{"compound": "(100)-oriented TaTi₃C₄ surface", "space_group": "Pm3̄m, No. 221", "method": "the study of adsorption in HSE06+D4 (starting from r2SCAN's structures)", "H adsorption energy (HSE06+D4) [eV]": -0.39}